Simulation summary

We ran r2SCAN+rVV10 on the cesium sodium bismuth phosphide Cs4Na2BiP (space group P-6m2, hexagonal) and found that its in-plane electron effective mass m*ab is 0.16 m_0 and its effective mass of electrons along the crystallographic c axis is 0.24 m_0.
We ran r2SCAN on SrAc2H4S2 (space group I4/mmm, tetragonal) and found that its in-plane electron effective mass m*ab is 0.69 m_0 and its effective mass of electrons along the crystallographic c axis is 9.7 m_0.
When Li2BeGeSe4 (space group I-4, tetragonal) is calculated with r2SCAN, the in-plane electron effective mass m*ab is 0.94 m_0 and the effective mass of electrons along the crystallographic c axis is 0.60 m_0.
When NdBi2O4Br (space group P4/mmm, tetragonal) is calculated with r2SCAN, the in-plane electron effective mass m*ab is 0.22 m_0 and the effective mass of electrons along the crystallographic c axis is 0.56 m_0.
When Li2CaSnS4 (space group I-42m) is calculated with r2SCAN, the in-plane electron effective mass m*ab is 0.83 m_0 and the effective mass of electrons along the crystallographic c axis is 0.75 m_0.
When the lithium plutonium oxide Li5PuO6 (space group C2/m, monoclinic) is calculated with r2SCAN, the effective mass of electrons along the crystallographic b axis is 3.5 m_0, the me* (4° from c*) is 6.0 m_0 and the electron effective mass along a direction 4° from [100] is 7.1 m_0.
We ran r2SCAN+U on the copper cobalt chromium oxide CuCoCrO4 (space group P4_122, tetragonal) and found that its in-plane electron effective mass m*ab is 0.73 m_0 and its effective mass of electrons along the crystallographic c axis is 1.6 m_0.
We ran r2SCAN+rVV10 on Ba2HgTe2F2 (space group P-4m2, tetragonal) and found that its in-plane electron effective mass m*ab is 0.25 m_0 and its effective mass of electrons along the crystallographic c axis is 0.62 m_0.
We ran r2SCAN+rVV10 on the potassium lanthanum vanadium sulfide KLaVS4 (space group P-1, triclinic) and found that its electron effective mass me* at 20° to [110] is 2.4 m_0, its electron effective mass me* at 24° to [1−10] is 3.9 m_0 and its me* (13° from c*) is 9.7 m_0.
We ran r2SCAN+U on HfVO4 (space group I41md) and found that its in-plane electron effective mass m*ab is 2.8 m_0 and its effective mass of electrons along the crystallographic c axis is 7.6 m_0.
We ran r2SCAN on Na2Rh2SnO6 (space group C2/m) and found that its electron effective mass me* at 6° to [10−1] is 1.7 m_0, its effective mass of electrons along the crystallographic b axis is 1.9 m_0 and its electron effective mass me* at 2° to [101] is 4.3 m_0.
When Co(SO4)2 (space group P1, triclinic) is calculated with r2SCAN+U, the electron effective mass me* at 10° to [111] is 15 m_0 and the electron effective mass me* at 15° to [11−1] is 27 m_0.